{"formula": "Hg4SeS3", "sg": "Pmn21", "case": "(110) surface", "xc": "r²SCAN+rVV10", "ionization potential (IP) [eV]": 5.66}
{"formula": "LaGaSe2", "sg": "R-3m", "case": "(0001) surface", "xc": "r2SCAN", "ionization potential (IP) [eV]": 4.94}
{"formula": "Ca(BrO3)2·H2O", "sg": "P2_1/c", "case": "(100) facet", "xc": "r2SCAN", "ionization potential (IP) [eV]": 7.29}
{"formula": "Ca3UO6 (tricalcium uranate)", "sg": "P2_1/c", "case": "(011) facet", "xc": "r2SCAN", "ionization potential (IP) [eV]": 4.46}
{"formula": "ZnTa2O6", "sg": "P42/mnm", "case": "(110) surface", "xc": "r²SCAN+rVV10", "ionization potential (IP) [eV]": 7.93}
{"formula": "magnesium aluminum telluride (Mg5Al2Te8)", "sg": "I-4m2", "case": "(100) facet", "xc": "r2SCAN", "ionization potential (IP) [eV]": 5.64}
{"formula": "barium indium phosphide (Ba3In2P4)", "sg": "C2/c", "case": "(101) facet", "xc": "r²SCAN+rVV10", "ionization potential (IP) [eV]": 3.62}
{"formula": "Hg2AgBSe4", "sg": "I-42m", "case": "(001) facet", "xc": "r²SCAN+rVV10", "ionization potential (IP) [eV]": 5.07}
{"formula": "potassium lutetium zinc telluride (KLuZnTe3)", "sg": "Cmcm", "case": "(010) facet", "xc": "r²SCAN+rVV10", "ionization potential (IP) [eV]": 3.35}
{"formula": "barium zirconium oxide (Ba4ZrO6)", "sg": "R-3c", "case": "(11-20) facet", "xc": "r2SCAN", "ionization potential (IP) [eV]": 3.65}
{"formula": "actinium tantalum oxide (AcTaO4)", "sg": "Cmc2_1", "case": "(010) facet", "xc": "r2SCAN", "ionization potential (IP) [eV]": 6.48}
{"formula": "rubidium copper oxide (Rb3CuO2)", "sg": "P2_1/c", "case": "(10-2) facet", "xc": "r2SCAN", "ionization potential (IP) [eV]": 1.42}
{"formula": "RbInW2O8", "sg": "P-3m1", "case": "(0001) surface", "xc": "r2SCAN", "ionization potential (IP) [eV]": 6.81}
{"formula": "2H-copper aluminum dioxide", "case": "(10-10) facet", "xc": "r2SCAN", "ionization potential (IP) [eV]": 4.82}
{"formula": "Ba2CaB2O6", "sg": "C2/m", "case": "(001) facet", "xc": "r2SCAN", "ionization potential (IP) [eV]": 4.16}
{"formula": "silver beryllium gallium sulfide (AgBe2GaS4)", "sg": "I-42m", "case": "(102) facet", "xc": "r2SCAN", "ionization potential (IP) [eV]": 5.84}
{"formula": "InLiSi2O6", "sg": "C2/c", "case": "(110) facet", "xc": "r2SCAN", "ionization potential (IP) [eV]": 7.40}
{"formula": "mercury cadmium oxide (HgCd2O3)", "sg": "C2/m", "case": "(11-2) facet", "xc": "r2SCAN", "ionization potential (IP) [eV]": 5.18}
{"formula": "2H-tungsten(IV) selenide", "case": "(0001) facet", "experiment": "ionisation energy 5.3 eV ((0001) face, photoemission)", "xc": "r²SCAN+D4", "ionization potential (IP) [eV]": 5.20}
{"formula": "Al2MgSiN4", "sg": "Pmn2_1", "case": "(110) facet", "xc": "r2SCAN", "ionization potential (IP) [eV]": 5.06}
{"formula": "magnesium zinc platinum oxide (MgZnPtO4)", "sg": "Imma", "case": "(101) facet", "xc": "r2SCAN", "ionization potential (IP) [eV]": 3.79}
{"formula": "magnesium zinc telluride (Mg2ZnTe3)", "sg": "Cc", "case": "(010) facet", "xc": "r²SCAN+rVV10", "ionization potential (IP) [eV]": 5.95}
{"formula": "NiV2O6 (nickel(II) metavanadate)", "sg": "P-1", "case": "(010) facet", "xc": "r²SCAN+U+rVV10", "ionization potential (IP) [eV]": 7.76}
{"formula": "AgCdVO4", "sg": "Pnma", "case": "(121) surface", "xc": "r²SCAN+rVV10", "ionization potential (IP) [eV]": 6.42}
{"formula": "Ruddlesden-Popper Ba2SnO4", "sg": "I4/mmm", "case": "(001) surface", "xc": "r²SCAN+rVV10", "ionization potential (IP) [eV]": 3.90}
{"formula": "PbPdF4", "sg": "I4/mcm", "case": "(001) surface", "xc": "r2SCAN", "ionization potential (IP) [eV]": 7.08}
{"formula": "Sr2(CN2)F2", "sg": "P-3m1", "case": "(01-11) surface", "xc": "r2SCAN", "ionization potential (IP) [eV]": 4.77}
{"formula": "AlTaO4 (aluminum orthotantalate)", "sg": "C2/m", "case": "(001) facet", "xc": "r2SCAN", "ionization potential (IP) [eV]": 7.16}
{"formula": "sodium iron aluminum hydride (NaFeAlH6)", "sg": "P312", "case": "(0001) facet, spin polarization neglected", "xc": "r²SCAN+rVV10", "ionization potential (IP) [eV]": 2.49}
{"formula": "lithium copper oxide (Li3CuO3)", "sg": "P4_2/mnm", "case": "(101) facet", "xc": "r²SCAN+U", "ionization potential (IP) [eV]": 4.99}
{"formula": "infinite-layer FeSrO2", "sg": "P4/mmm", "case": "(112) facet", "xc": "r2SCAN", "ionization potential (IP) [eV]": 3.80}
{"formula": "silver magnesium indium selenide (AgMg2InSe4)", "sg": "Pmn2_1", "case": "(110) facet", "xc": "r²SCAN+rVV10", "ionization potential (IP) [eV]": 6.00}